| Crystal | Space group | Case | Method | Remark | Result |
|---|---|---|---|---|---|
| amorphous In-Ga oxide (In:Ga = 1:5) | - | O atom (of a hydroxyl; neighbours Ga at 1.91 Å (which has 6 O), Ga at 2.13 Å (4 O), Ga at 2.18 Å (5 O); H at 0.978 Å; 0.98 Å from the defect) at interstitial H (charge -1; as a hydroxyl; nearest metals Ga at 2.2 Å, Ga at 2.3 Å, Ga at 2.3 Å, Ga at 2.6 Å and Ga at 2.7 Å) | LAK ΔSCF on r²SCAN geometries | a learned potential made the glass; metals trap two of the electrons, and in HSE06 such forms are almost never as stable as charge +1; includes a lasting rearrangement of the glass; without the cell's charged background, about 0.2 eV higher per unit of positive charge | O 1s core-level binding energy shift relative to the O average in the defect-free film 0.40 eV |
| amorphous HfO2 on amorphous InGaZnO4 | - | O atom (bonded to 3 Hf at 2.10 to 2.14 Å; 5.7 Å into the amorphous HfO2 from the interface) in a stack | HSE06 ΔSCF | atoms' shifts narrowly missed their lab check; one small model of the interface | O 1s binding energy shift relative to the average inside the amorphous HfO₂ -0.01 eV |
| Al2O3 on GaN(0001) | - | O atom (bonded to 3 Al at 1.75 to 1.82 Å; 2.6 Å from the defect's centre; 3.3 Å into the amorphous Al2O3 from the interface at the N face (000-1) of GaN) at interstitial H (charge -1; 3.2 Å into the amorphous Al2O3 from the interface at the N face (000-1) of GaN) in a stack | HSE06 ΔSCF | atoms' shifts narrowly missed their lab check; one small model of the interface; the glass has partly ordered; includes a wider rearrangement of the stack | O 1s XPS peak shift toward higher binding energy from the average position inside the amorphous Al₂O₃ before the defect is introduced -0.99 eV |
| Mo(110)-electrode/monoclinic HfO₂(010)/Mo(110)-electrode structure | - | O atom (bonded to 1 Al at 1.93 Å, 2 Hf at 2.10 to 2.16 Å and 1 Mo at 2.33 Å; bonded to the added Al; 1.6 Å into the monoclinic HfO2(010) from the electrode's outer plane) at Al on Mo's site (in the electrode's outer plane) in a stack | PBEsol ΔSCF on r²SCAN geometries | atoms' shifts narrowly missed their lab check; one small model of the interface | EB(O 1s, with defect) − EB(O 1s, same atom without defect) 0.15 eV; O 1s chemical shift due to initial-state effects, relative to the same atom in the defect-free system 0.08 eV; core-hole screening contribution to the O 1s shift with respect to the same atom in the absence of the defect 0.07 eV |
| amorphous InGaZnO_x (In/Ga/Zn molar ratio 2/3/1) | - | O atom (neighbours Ga at 1.87 Å (which has 4 O), Ga at 1.87 Å (4 O), Ga at 1.92 Å (4 O)), quenched, defect-free, sample ID 8 | LAK ΔSCF on r²SCAN geometries | not checked against measurements; a learned potential made the glass | O 1s core-level binding energy shift relative to the O average in the defect-free film 0.68 eV |
| In-Ga-O in the amorphous phase (In:Ga at. ratio 1:2) | - | random atom, defect-free | HSE06 ΔSCF on r²SCAN geometries | not checked against measurements; a learned potential made the glass | mean shift in O 1s core-electron binding energy (ΔCEBE) across 64 sites, measured from the oxygen average in the defect-free film -0.02 eV; shift in O 1s core-electron binding energy (ΔCEBE) from the O average of the film without defects, minimum of 64 sites -0.89 eV; O 1s core-level binding energy shift relative to the O average in the defect-free film (maximum over 64 sites) 1.14 eV; 1-sigma scatter of the oxygen 1s core-electron binding energy shift (ΔCEBE) across 64 sites 0.45 eV; mean shift in O 1s core-electron binding energy (ΔCEBE) across the 12 sites whose first coordination shell is 3 Ga, measured from the O average in the defect-free film 0.33 eV; ΔBE(O 1s) vs. the defect-free film's O mean, avg. of the 16 sites bonded to 2 In + 1 Ga -0.22 eV |
| sapphire (Al₂O₃) | - | Hᵢ-Hf_{Al} associate, charge -2, atom: O with 2 Al at 1.75 to 1.79 Å and 1 Hf at 2.10 Å, 2.1 Å from the defect | HSE06 ΔSCF on r²SCAN geometries | such values missed their lab check | O 1s core-level shift relative to the perfect crystal -1.99 eV |
| amorphous Al₂O₃ on cubic bixbyite In₂O₃(001) | - | O atom (bonded to 2 Al at 1.70 to 1.72 Å with an angle of 132°; 2.9 Å from the defect's centre; 4.7 Å into the amorphous Al2O3 from the interface) at an O vacancy (charge +2; 1.9 Å into the amorphous Al2O3 from the interface) in a stack | r²SCAN ΔSCF on HSE06 geometries | atoms' shifts narrowly missed their lab check; one small model of the interface; includes a wider rearrangement of the stack; includes this model's interface dipole | core-level O 1s binding-energy shift (relative to the mean line inside the bixbyite In2O3 without the defect) -0.03 eV |
| bilayer of a-HfO₂ on top of a-In₃GaZn₂O₈ | - | O atom (bonded to 3 Hf at 2.04 to 2.16 Å; 6.0 Å into the amorphous HfO2 from the interface) in a stack | HSE06 ΔSCF | atoms' shifts narrowly missed their lab check; one small model of the interface | O 1s binding energy shift relative to the average inside the amorphous HfO₂ -0.37 eV |
| amorphous InGaZnO4 (cooled at 3 K/ps) | - | O atom (neighbours Ga at 1.93 Å (which has 5 O), Ga at 1.99 Å (5 O), In at 2.26 Å (6 O), In at 2.27 Å (6 O); 1.67 Å from the defect) at an O vacancy (charge +2; the missing O was bonded to 3 Ga; nearest metals Ga at 1.6 Å, Ga at 2.1 Å, Ga at 2.7 Å, Ga at 2.7 Å and In at 3.2 Å) | r²SCAN ΔSCF | not checked against measurements; a learned potential made the glass; includes a lasting rearrangement of the glass; without the cell's charged background, about 0.2 eV higher per unit of positive charge | O 1s core-level binding energy shift relative to the O average in the defect-free film 0.01 eV |
| HfZrO₄ | Pc | Y_{Zr}-Mg_{Hf} associate, polar orthorhombic phase, Hf and Zr in alternate (001) planes, charge -1, atom: O with 1 O at 1.50 Å, 1 Mg at 2.22 Å, 1 Y at 2.29 Å and 1 Zr at 2.34 Å, 2.2 Å from the defect | r²SCAN ΔSCF | such values missed their lab check | O 1s BE shift referenced to the same crystallographic site in the pristine host 2.26 eV; O 1s core-level shift with respect to the site-averaged pristine bulk value 2.04 eV; initial-state O 1s binding-energy shift with respect to the corresponding site in the pristine crystal 2.12 eV; core-hole screening component of the oxygen 1s XPS chemical shift vs. the same crystallographic site in the defect-free crystal 0.14 eV |
| In-Ga-O in the amorphous phase (In:Ga at. ratio 1:1) | - | O atom (of a hydroxyl; neighbours Ga at 1.81 Å (which has 4 O), Ga at 1.90 Å (4 O); H at 1.016 Å; 1.02 Å from the defect) at interstitial H (charge -1; as a hydroxyl; nearest metals Ga at 2.4 Å, Ga at 2.6 Å, Ga at 2.6 Å, In at 2.7 Å and In at 3.4 Å) | HSE06 ΔSCF on r²SCAN geometries | a learned potential made the glass; metals trap two of the electrons, and in HSE06 such forms are almost never as stable as charge +1; without the cell's charged background, about 0.2 eV higher per unit of positive charge | O 1s core-level binding energy shift relative to the O average in the defect-free film 1.83 eV |
| amorphous In-Ga oxide (In:Ga = 2:1) | - | O atom (of a hydroxyl; neighbours In at 2.15 Å (which has 5 O), In at 2.20 Å (6 O), In at 2.25 Å (6 O); H at 0.986 Å; 0.99 Å from the defect) at interstitial H (charge +1; as a hydroxyl; nearest metals In at 2.5 Å, In at 2.7 Å, Ga at 2.7 Å, In at 2.7 Å and In at 2.9 Å) | LAK ΔSCF on r²SCAN geometries | a learned potential made the glass; without the cell's charged background, about 0.2 eV higher per unit of positive charge | O 1s core-level binding energy shift relative to the O average in the defect-free film 2.02 eV |
| hydroxylated hexagonal La2O3(0001), with 10.0 OH per nm² | - | surface O atom (bonded to 5 La; 3.4 Å below the adsorbate-free surface's top heavy atom) beside the adsorbed product of the step O-H* + O-AlMe2* → (O)2AlMe* + CH4 (earlier: AlMe3 monomer binds at O-H and loses Me as CH4), coverage 0.83 per nm² | PBEsol ΔSCF on r²SCAN+rVV10 geometries | its lab check passed, but had no case like this; one of several forms of this termination; the surface is metastable, as it has a lower form; the substrate's O line converged slowly; the product may have lower forms; a little less sure, as it converged slowly | O 1s relative binding energy (substrate line set to zero) -0.45 eV |
| monoclinic HfO2(001) between Ti3AlC(001) electrodes | - | O atom (bonded to 3 Hf at 2.01 to 2.22 Å; 2.9 Å from the defect's centre; 4.8 Å into the monoclinic HfO2(001) from the electrode's outer plane) at Cl on O's site (2.2 Å into the monoclinic HfO2(001) from the electrode's outer plane) in a stack | PBEsol ΔSCF on r²SCAN geometries | atoms' shifts narrowly missed their lab check; one small model of the interface; the stack's own moments are left out; the shift's zero is unsure by a few tenths of an eV | O 1s core-level shift relative to the mean binding energy 3 to 5.5 Å from the metal in defect-free monoclinic HfO₂(001) -0.31 eV; frozen-orbital (initial-state) contribution to the O 1s BE shift relative to the mean line of defect-free monoclinic HfO₂(001) at 3–5.5 Å from the metal -0.29 eV; O 1s ΔBE, final-state part (ref. mean line 3–5.5 Å from the metal in defect-free m-HfO₂(001)) -0.02 eV |
| 4H-SiC(0001) with an overlayer of Al₂O₃ | - | O atom (bonded to 4 Al at 1.86 to 2.18 Å; 4.3 Å from the defect's centre; 3.1 Å into the amorphous Al2O3 from the interface at the Si face (0001) of 4H-SiC) at an O vacancy (charge 0; 5.3 Å into the amorphous Al2O3 from the interface at the C face (000-1) of 4H-SiC) in a stack | HSE06 ΔSCF | atoms' shifts narrowly missed their lab check; one small model of the interface | EB(O 1s, with defect) − EB(O 1s, same atom without defect) 0.96 eV |